Be2PoTe (space group P3m1), gap: HSE06, wavelength: 589, thickness: 500; r²SCAN+rVV10 with independent particles and HSE06's gap, where absorption reaches 1 per μm (remark: by direct transitions alone, 0.52 eV above the indirect gap); optical absorption edge taken at α = 1 μm⁻¹: 3.07 eV